Calculations on SrCa3MnO5 in Cm, no. 8 with r²SCAN+U yield a magnetization M of 0.00 Bohr magnetons per atom.